Calculated properties

1. AlMo2Sc (No. 216): r²SCAN dip position in the reflection spectrum 520 nm, R at the reflectance dip 45 %
2. LaAu2Al3 (C2/m): r²SCAN formation enthalpy -0.72 eV per atom
3. Bi2CuO4 (I4/mmm): r²SCAN+U formation enthalpy -1.12 eV per atom
4. LaIrC2 (Amm2): r²SCAN ⟨V_Bader⟩(La) 19.4 Å^3, ⟨V_Bader⟩(Ir) 20.1 Å^3, ⟨V_Bader⟩(C) 10.7 Å^3
5. NpSn3 (No. 221): r²SCAN nearest-neighbour Np–Sn distance 3.31 Å
6. CuInP2Sr (No. 12): r²SCAN me* (11° from [100]) 0.26 m_0, electron effective mass along [010] 0.47 m_0, electron effective mass at 11° from the normal to the ab plane 0.69 m_0
7. Ra2US6 (P42/nmc): HSE computed band gap Eg 2.06 eV
8. Cu2SnTe3 (No. 9): HSE computed band gap Eg 0.27 eV
9. strontium hafnate (No. 74): r²SCAN r2SCAN gap without SOC 4.62 eV; vs observed: SrHfO3 (cubic perovskite, Pm-3m): band gap = 6.1 eV
10. Br5ClFr2Nb (No. 107): r²SCAN+rVV10 hole effective mass in the ab plane 16 m_0, hole mass parallel to the c-axis 13 m_0
11. Cl6KLaRb2 (No. 14): r²SCAN+rVV10 per-atom electron population of the occupied Rb(4p) states 6.0, occupied Rb 4p band centre relative to the VBM -8.09 eV, per-atom electron population of the occupied K(3p) states 6.0, occupied K 3p band centre relative to the VBM -10.65 eV, per-atom electron population of the occupied La(5d) states 1.6, per-atom electron population of the occupied La(4f) states 0.2
12. gadolinium vanadate (No. 88): r²SCAN C16 25.5 GPa